Calculated properties

Crystal & Case & Functional & Remark & Formation energy at the electrode's Fermi level (against double hcp La and hcp Hf) [eV] \\
\hline
La on Hf's site in a stack of amorphous HfO2 between TiN(001) electrodes with 5.2 more O per nm² & 2.9 Å from the electrode's outer plane at interface 1, at a site bonded to 1 N + 7 O, 8.6×10¹³ per cm² & LAK & one site in one model; includes a wider rearrangement of the stack; not checked against measurements & -0.01 \\